DFT results

wurtzite AlN in P63mc, Hf on Al's site, charge -1, spin 1, about Cs symmetry, nucleus: Al with 4 N at 1.87 to 1.91 Å, 5.35 Å from the atom with the most spin, mean of 2 alike
functional: r²SCAN on HSE06 geometries
remark: the ground state is unsure
²⁷Al quadrupolar coupling constant: 2.61 MHz
spin density integrated over the atom's Voronoi cell: 0.008 electrons